First-principles data

[transition-state theory on HSE06-D3(BJ)//r²SCAN+rVV10] 4H-SiC(0001̄) surface with each topmost C atom terminated by one H atom, etch step (*Si)2CH2 + H(g) → (*Si)CH3 + *Si• (H• breaking the C-Si back bond, from the C side; once the site has reacted with 1 H2), 0.98 nm² cell (remark: this method missed its lab check on barriers; a lower path may exist; for an etchant aimed at that atom, though a free one may go elsewhere; on the hexagonally stacked one of this polytype's two terraces; semilocal DFT tends to lower or remove radicals' barriers): log10 of the rate of crossing the barrier in s⁻¹ (from the gas at 1 Torr, per free site, 25 °C) = -2.1, log10 of the rate of crossing the barrier in s⁻¹ (from the gas at 1 Torr, per free site, 250 °C) = 1.0, log10 of the rate of crossing the barrier in s⁻¹ (from the gas at 1 Torr, per free site, 600 °C) = 2.7
[RPBE//rev-vdW-DF2] SiH₃CH₃ adsorbate on delta-Ni₂Si(100) indexed with b < a < c, Ni termination, precovered with CO at 5.7 nm⁻², 1.05 nm² cell (remark: the same calculation in rev-vdW-DF2 missed its lab check on clean surfaces; the layer rearranges into a higher form than its reference, and a lower one may exist): adsorption energy (negative if bound) = -0.47 eV
[B2GP-PLYP-D3(BJ)//ωB97X-D3(BJ)] gas-phase dissociative electron attachment e⁻ + P(NH2)(OtBu)2 → P(NH2)(OtBu) + OtBu⁻ (remark: not checked against measurements): thermochemical threshold energy at 0 K = 2.04 eV
[HSE06] alpha-Al2O3 in R-3c, F on O's site next to N on O's site, charge +1, spin 1/2, about C1 symmetry, nucleus: N with 4 Al at 1.88 to 2.10 Å, part of the defect and with the most spin: isotropic ¹⁴N hyperfine coupling a = 20.1 MHz, axial ¹⁴N hyperfine coupling b (A∥ = a + 2b) = 38.4 MHz, quadrupole coupling eQVzz/h of ¹⁴N = 6.00 MHz, field-gradient asymmetry η = 0.11, net spin on the atom (in its Voronoi cell) = 0.815 electrons, net s spin on the atom (in its PAW sphere) = 0.018 electrons
[PBEsol on HSE06 geometries] wurtzite aluminum nitride in P6₃mc, Be-for-Al substitution paired with a Mg-for-Al substitution, charge -1, spin 1/2, about Cs symmetry, nucleus: Al with 4 N at 1.87 to 1.90 Å, 1.9 Å from the atom with the most spin, mean of 2 alike (remark: the isotropic part lacks core polarization): isotropic ²⁷Al hyperfine coupling a = -18.8 MHz, axial ²⁷Al hyperfine coupling b (A∥ = a + 2b) = 0.59 MHz
[G0W0@ωB97X-D3(BJ)//ωB97X-D3(BJ)] gaseous InBrI, name: bromoiodoindium (remark: not checked against measurements): binding energy of occupied level 1 (counted from the highest, with levels of like energy grouped) = 8.5 eV, binding energy of occupied level 2 (counted from the highest, with levels of like energy grouped) = 10.0 eV, binding energy of occupied level 3 (counted from the highest, with levels of like energy grouped) = 10.8 eV, binding energy of occupied level 4 (counted from the highest, with levels of like energy grouped) = 10.9 eV, binding energy of occupied level 5 (counted from the highest, with levels of like energy grouped) = 11.6 eV, binding energy of occupied level 6 (counted from the highest, with levels of like energy grouped) = 13.4 eV
[rev-vdW-DF2] the reaction SiH4* + F* → SiH3* + HF* on Si-terminated PtSi(011) (axes b < a < c) precovered with 5.1 F per nm², 1.58 nm² cell (remark: not checked against measurements; it may split as it lands; the surface itself rearranges): reaction energy (each species adsorbed separately) = 0.44 eV
[r²SCAN on r²SCAN+rVV10 geometries] clean Cu(110) surface, O atom (in ClMoO2; bonded to Mo, and to Cu of the surface) of the adsorbed product of the step MoO2Cl2 → MoO2Cl* + Cl*, coverage 0.93 per nm² (remark: not fully relaxed in its magnetic state; the product may have lower forms): Bader charge of O (ground state) = -0.90 e, Bader charge of O (with the core hole, counting its charge) = -0.65 e, adsorbate's gain of Bader electrons with the core hole (which overstates the charge transfer) = 0.86
[LAK with a full core hole on r²SCAN geometries] amorphous Ga-Zn oxide (Ga:Zn = 1:1), O atom (neighbours Ga at 1.88 Å (which has 4 O), Ga at 1.91 Å (4 O), Zn at 1.91 Å (3 O); 2.35 Å from the defect) at an O vacancy (charge +2; the missing O was bonded to 1 Ga and 3 Zn; nearest metals Ga at 2.1 Å, Zn at 2.2 Å, Zn at 2.3 Å, Zn at 2.4 Å and Zn at 3.7 Å), 1 eV broadening, energy scale calibrated to ZnO's measured peak (remark: such values missed their lab check; a learned potential made the glass): onset of the O K-edge absorption (where the cross-section reaches 0.25 Mb) = 531.98 eV, centroid of the O K-edge absorption (over 528 to 548 eV) = 538.63 eV, peak energy of the O K-edge absorption (1st of 5 peaks) = 533.3 eV, peak energy of the O K-edge absorption (2nd of 5 peaks) = 536.2 eV, peak energy of the O K-edge absorption (3rd of 5 peaks) = 538.9 eV, peak energy of the O K-edge absorption (4th of 5 peaks) = 542.6 eV
[r²SCAN on HSE06 geometries] C in Fd-3m, Pd on C's site, charge 0, spin 1, about C3v symmetry, nucleus: C with 4 C at 1.48 to 1.56 Å, 2.59 Å from the atom with the most spin, mean of 6 alike (remark: in a test radical the isotropic part was over 25% off the all-electron value): isotropic ¹³C hyperfine coupling a = -5.33 MHz, axial ¹³C hyperfine coupling b (A∥ = a + 2b) = 0.66 MHz
[HSE06] Si_Hf near the o-phase Hf₀.₅Zr₀.₅O₂(100)/amorphous SiO₂ heterointerface, 4.5 Å into the orthorhombic Hf0.5Zr0.5O2 from interface 1, at a site bonded to 7 O (remark: one site in one model; this method missed its lab check): transition level above valence band of orthorhombic Hf0.5Zr0.5O2 (0/-2) = 5.01 eV, transition level below conduction band of orthorhombic Hf0.5Zr0.5O2 (0/-2) = 0.56 eV, transition level above valence band of amorphous SiO2 (0/-2) = 5.64 eV, transition level below conduction band of amorphous SiO2 (0/-2) = 1.83 eV
[r²SCAN+rVV10 on rescaled rev-vdW-DF2 geometries] inward diffusion of F at the Sc-terminated ScSi(010) surface, axes c < a < b, the most weakly bound atom of an adsorbed layer of 5.2 F atoms/nm² (3 per cell), with the others left on the surface, from its most stable site up to 2.15 Å deep to that 2.15 to 4.3 Å deep (remark: not checked against measurements; not the effective barrier, as the route passes a lower minimum that would trap the atom): energy of the saddle point relative to the starting site (without zero-point energy) = 0.27 eV